Al₃ScN₄ (P4̄3m) / DFT-r2SCAN / photon energy at which the absorption coefficient reaches 10 μm⁻¹: 4.629 eV / reflectance (589 nm): 15.56 % / n at 589 nm: 2.303 / k at 589 nm: 0.000 / n at 193 nm: 2.790 / k at 193 nm: 1.366
CdHfO3 (R-3), on the lattice of CaHfO3 / DFT-PBEsol / isotropic shear modulus μ (Hill approximation): 43.56 GPa / modulus of elasticity (Hill average): 118.5 GPa / stiffness matrix element C11: 260.3 GPa / stiffness matrix element C12: 141.5 GPa / stiffness matrix element C13: 84.96 GPa
TiHf₃O₈ (I4̄2m) / HISS+SOC / calculated lowest direct band-gap energy E_dir: 6.285 eV
RuTl₂Cl₂Br₄ (C2/m) / SevenNet-l3i5 (machine-learned potential) / volume per atom: 30.8 A^3/atom
Zr2Ta2C3 (C2/m), at 3 GPa / OFR2 / calculated bandgap energy: 0.00 eV
Al₃Ga₃P₄N₂ (P3m1), (112̄0) in-plane biaxial strain of -1.2% / DFT-HSE06 / cell parameter a: 3.584 Å / cell length c: 17.78 Å / crystal density: 3.674 g/cm^3 / mean nearest-neighbour (NN) spacing: 2.133 Å / minimum first-shell distance around P: 2.259 Å / maximum distance from P to its first-shell neighbors: 2.334 Å
GaBiCl₆ (R3̄), in the BiAlCl₆ lattice / DFT-HSE06 / calculated bandgap energy: 3.60 eV
Au₃Na₂KAsP (Cm), Cm site ordering / DFT-HSE06 / calculated bandgap energy: 0.57 eV